Computed values

With HSE, we obtain for tetragonal PbHgSe2 (P4/mmm, #123) a calculated band gap of 0.0 eV.

With vdW-DF2, we obtain for PtNiAl2 (Fm-3m) a calculated band gap of 0.0 eV.

With evGW0@PBEsol, we obtain for rhombohedral ZrTiSe2H2Br2 (R3m, #160) (-2.25% biaxial strain in the (0001) plane) a calculated band gap of 2.7 eV.

In experiments on unstrained As (amorphous), the band gap is 1.18 eV (300 K). With r²SCAN, we obtain for gray arsenic (R-3m, #166) (+2% uniaxial strain along [1-100]) a calculated band gap of 0.0 eV.